First-principles data

Within r²SCAN+D4, a neutral Au vacancy (14-fold site) in Cu₄Au₈Ba [C2/m, #12] (pure-element reservoirs, 26-atom supercell) is found to have a defect formation energy of 0.64 eV.
Within DFT (LDA), a (001)-oriented SnGaMn surface [I4/mmm, #139] (18.3 Å thick film) is found to have a net magnetization of 0.66 μB/atom.
Within DFT (r2SCAN), a (111) film of Fr2PtI6 (about 13 Å thick (on the ordered crystal's own axes), with Rb for the outermost Fr) is found to have a conduction band minimum below the vacuum level of 4.83 eV.
The (001) surface of Mg2C3 [Pnnm] (5.6 Å film) was studied in AM05, where its conduction band minimum below the vacuum level equals 2.18 eV.
Within DFT (PBEsol), SnZnY₂ [P2₁/m, #11] is found to have a mean atomic volume of 24.9 Å³/atom.
Within DFT (r2SCAN), Ag₃Au₂ [C2/m, #12] is found to have a minimum interatomic distance of 2.890 angstrom.
a (100)-oriented GaAu surface [Pnma, #62] (6.1 Å thick film) was studied in PBEsol+D3 (remark: doubtful: it includes the strain energy of another functional's geometry), where its specific surface energy equals 1.45 J/m^2.
a (100)-oriented SnCu₂Sc₂ surface [P4/mbm, #127] (10.6 Å thick film) was studied in DFT (LDA), where its WF equals 3.73 eV.